germanium selenide, freestanding sheet, biaxial in-plane strain ε = -3% by HSEsol → conduction band minimum below the vacuum level 3.24 eV
PbSiCS, sheet by HSE (remark: doubtful) → conduction band minimum below the vacuum level 3.59 eV
Hg2ClBr3, sheet by HSE → conduction band minimum below the vacuum level 4.12 eV
S1 Se1 Sn1, freestanding sheet, biaxial in-plane strain ε = +2% by HSE06@PBE → conduction band minimum below the vacuum level 5.14 eV
Ga4 S1 Se1 Te2, freestanding sheet, uniaxial ε = +2% along the shortest lattice translation by GGA-PBE (remark: doubtful) → conduction band minimum below the vacuum level 4.13 eV
As1 P1 Sb2 Se8, freestanding sheet by HSE06@PBE → conduction band minimum below the vacuum level 4.51 eV
Ga1 In1 S1 Se1, freestanding sheet, biaxial in-plane strain ε = +0.5% by GGA-PBEsol → conduction band minimum below the vacuum level 4.54 eV
germanium telluride, freestanding sheet by GGA-PBEsol → conduction band minimum below the vacuum level 3.46 eV
PbO, sheet, +0.5% biaxial strain in its plane by PW91 → conduction band minimum below the vacuum level 2.14 eV
hafnium diselenide, freestanding sheet, biaxial in-plane strain ε = +4% by HSE → conduction band minimum below the vacuum level 4.63 eV
S1 Te1 W1, freestanding sheet by HSE (remark: doubtful) → conduction band minimum below the vacuum level 2.93 eV
Mo2SSe3, sheet, +2% uniaxial strain in its plane, at right angles to a shortest lattice vector by PBE+rVV10L (remark: doubtful) → conduction band minimum below the vacuum level 3.89 eV
S1 Sb2 Te2, freestanding sheet, biaxial in-plane strain ε = +2.4% by GGA-PBE → conduction band minimum below the vacuum level 4.62 eV
Se1 Te1 W1, freestanding sheet by GGA-PBEsol (remark: doubtful) → conduction band minimum below the vacuum level 3.20 eV
manganese(II) bromide, freestanding sheet, cell parameters taken from FeBr2 by GGA-PBEsol → conduction band minimum below the vacuum level 4.55 eV
ordered WS1.5Se0.5, freestanding sheet by PBE0@PBE (remark: doubtful) → conduction band minimum below the vacuum level 3.28 eV